Task: estimate the RPBE result for diffusion of the N self-interstitial along the Σ9 (221)[1-10] symmetric tilt grain boundary in rock-salt TiN (remark: not checked against measurements).
Answer: migration barrier Em, [1-10] direction 2.57 eV, migration barrier Em, [11-4] direction 2.94 eV, lowest-direction migration energy relative to bulk 1.90 eV and migration barrier in the easiest direction minus the bulk's, plus the segregation energy -2.87 eV